{"compound": "Hg4S3Te", "space_group": "Amm2", "method": "PET-MAD-S 1.6 (machine-learned potential)", "enthalpy of formation [eV atom⁻¹]": -0.19}
{"compound": "La2Ni2Sn intermetallic", "space_group": "Immm", "method": "PET-OMat-S (machine-learned potential)", "enthalpy of formation [eV atom⁻¹]": -0.54}
{"compound": "Cu2Ga2Se3S", "space_group": "C2", "method": "DFT (PBEsol)", "enthalpy of formation [eV atom⁻¹]": -0.50}
{"compound": "zirconium indium antimonide ZrInSb2", "space_group": "Amm2", "method": "SCAN", "remark": "doubtful: it includes the strain energy of another functional's geometry", "enthalpy of formation [eV atom⁻¹]": -0.42}
{"compound": "lithium silver aluminum telluride LiAgAl2Te4", "space_group": "I-42m", "method": "BEEF-vdW", "enthalpy of formation [eV atom⁻¹]": -0.52}
{"compound": "Ti2PtCuAl2 intermetallic", "space_group": "P-6m2", "method": "r2SCAN meta-GGA", "enthalpy of formation [eV atom⁻¹]": -0.64}
{"compound": "AlNbO4", "space_group": "Cmmm", "method": "RPA@r²SCAN", "enthalpy of formation [eV atom⁻¹]": -2.97}
{"compound": "HfWS2Se2", "space_group": "R3m", "method": "r²SCAN+rVV10", "enthalpy of formation [eV atom⁻¹]": -1.06}
{"compound": "Ta3Ir6Cu2Au", "space_group": "Immm", "method": "optB88-vdW", "remark": "doubtful: it includes the strain energy of another functional's geometry", "enthalpy of formation [eV atom⁻¹]": -0.42}
{"compound": "CoSi", "space_group": "C2/m", "method": "DFT-LDA", "enthalpy of formation [eV atom⁻¹]": -0.65, "lab value": "CoSi (P213): formation enthalpy -95.9 kJ/mol (298 K)"}
{"compound": "ScGa3Al2", "space_group": "P-3m1", "method": "MS2", "enthalpy of formation [eV atom⁻¹]": -0.29}
{"compound": "Be4Te3O", "space_group": "P-43m", "method": "HSE06 hybrid DFT", "enthalpy of formation [eV atom⁻¹]": -0.66}
{"compound": "Hg2SnSiBi4", "space_group": "I-4", "method": "MACE-MPA-0 (machine-learned potential)", "enthalpy of formation [eV atom⁻¹]": 0.21}
{"compound": "beryllium lead antimonide BePbSb2", "space_group": "I-42d", "method": "r2SCAN meta-GGA", "enthalpy of formation [eV atom⁻¹]": 0.05}
{"compound": "HfAs2O6F2", "space_group": "P-3m1", "method": "r²SCAN+rVV10", "remark": "doubtful: it includes the strain energy of another functional's geometry", "enthalpy of formation [eV atom⁻¹]": -2.28}
{"compound": "LiBC", "space_group": "P-6m2", "method": "RPA@r²SCAN", "remark": "doubtful: it includes the strain energy of another functional's geometry", "enthalpy of formation [eV atom⁻¹]": -0.44}